V5Au [Cmmm], (100) surface, 8.7 Å film
functional: HSE06
work function Φ: 4.7 eV